- triclinic C₁₂H₂₈O₄P₂PtS₄ [P-1]: r2SCAN+rVV10 main component Vzz of the EFG tensor at P 1.70 ×10²¹ V/m², asymmetry parameter of the electric field gradient at P 0.94